Crystal, Space group, Case, Theory, Calculated energy band gap [eV]
Hf3AuN, Pm-3m, -2% biaxial strain in the (110) plane, PBEsol, 0.00